{"formula": "rhombohedral AuMg₄Sn", "sg": "R3̄m", "xc": "r2SCAN", "unscreened Drude plasma energy [eV]": 5.13, "lowest bare plasma energy over all polarisations [eV]": 5.03, "lowest-energy plasmon [eV]": 10.75, "−ε′/ε″ (633 nm)": 0.52, "percentage of solar radiation absorbed by an opaque slab [%]": 38, "visible transmittance T_vis at a film thickness of 10 nm [%]": 52}
{"formula": "hexagonal IrYZn", "sg": "P6̄2m", "xc": "r2SCAN", "unscreened Drude plasma energy [eV]": 3.68, "lowest bare plasma energy over all polarisations [eV]": 3.56, "lowest-energy plasmon [eV]": 14.03, "−ε′/ε″ (633 nm)": 0.12, "percentage of solar radiation absorbed by an opaque slab [%]": 39, "visible transmittance T_vis at a film thickness of 10 nm [%]": 21}